- orthorhombic MgCr₂O₄ (Cmc2₁), -0.5% uniaxial strain along [001]: PBE maximum site-projected spin moment 2.285 μB, strain energy per atom 0.222 meV/atom, longitudinal stress in uniaxial tension (+) or compression (−) -1.382 GPa; vs measured: unstrained MgCr2O4 (phase not stated): ordered moment = 2.63 μB (for Cr, 4.2 K)
- Ti3VO8 (Cm), -0.5% biaxial strain in the (001) plane: PBE maximum site-projected spin moment 0.887 μB, strain energy per atom 0.680 meV/atom, average in-plane normal stress (+ tensile, − compressive) -1.503 GPa
- triclinic MnAlO₃ (P1̄): PBE maximum site-projected spin moment 3.065 μB
- tetragonal PbVO₃ (P4mm), spins alternating (001) planes: optB86b-vdW maximum site-projected spin moment 0.917 μB
- monoclinic SrFe₂SiO₆ (C2): r2SCAN maximum site-projected spin moment 4.120 μB
- YCr4Mn4Fe4 (I4/mmm): PBE maximum site-projected spin moment 1.250 μB
- RbCrSn3O8 (Cm): r2SCAN maximum site-projected spin moment 2.910 μB
- cubic Ti₃VNi₂ (Fd3̄m): PBE maximum site-projected spin moment 0.000 μB
- cubic perovskite KNiF₃, +1.2% uniaxial strain along [110]: PBE+U maximum site-projected spin moment 1.820 μB; vs measured: unstrained KNiF3 (perovskite, Pm-3m): ordered moment = 2.2 μB (for Ni)
- Bi2FeScO6 (R3): r2SCAN maximum site-projected spin moment 4.092 μB
- rhombohedral CoZnO₂ (R3̄m), started as C2/m: PBE+U maximum site-projected spin moment 2.643 μB
- Cd2MnTe3 (Cm): PBEsol+U maximum site-projected spin moment 4.487 μB
- rhombohedral WMoZn₁₂ (R3̄m), -4.5% biaxial strain in the (0001) plane, other dimensions held: PBEsol maximum site-projected spin moment 0.000 μB
- cubic Li₄CoF₇ (F4̄3m): PBE maximum site-projected spin moment 3.123 μB
- orthorhombic GdRuC₄ (Pbam): PBE+U maximum site-projected spin moment 6.880 μB
- Mg2Re2O7 (Fd-3m): PBEsol (remark: doubtful) maximum site-projected spin moment 1.187 μB
- orthorhombic Li₂NiGaF₇ (Ima2): r2SCAN maximum site-projected spin moment 1.760 μB
- rhombohedral Mn₄O₃S₃ (R32), +3% biaxial strain in the (0001) plane, other dimensions held: PBE maximum site-projected spin moment 4.064 μB, average in-plane normal stress (+ tensile, − compressive) 5.447 GPa
- monoclinic MoCr₂Tl₁₂ (Cm): PBE maximum site-projected spin moment 3.300 μB
- trigonal Na₂Mn₂Ag₃O₆ (P3̄1m): PBE+U maximum site-projected spin moment 3.860 μB
- monoclinic Co₂GeWO₇ (Cm): PBEsol maximum site-projected spin moment 2.479 μB
- Fe2IrPd (P4/mmm), -0.8% biaxial strain in the (001) plane: RPBE maximum site-projected spin moment 2.836 μB
- monoclinic HgCoAs₂O₇ (C2/c): PBE+U maximum site-projected spin moment 2.720 μB
- cubic K₃MoF₆ (Fm3̄m), at 5 GPa: HSE06@PBE maximum site-projected spin moment 2.440 μB